Calculated properties

CuAu-I ordered InGaAs2 [P-4m2], Si on In's site next to Zn on Ga's site, In and Ga in alternate (001) planes (the real alloy is mostly random), charge 0, C1 symmetry by DFT-r2SCAN => mean distance from Si to 4 As neighbours (for the defect's Si, 64-site cell, one k-point) 2.416 Å, net spin moment 0 μB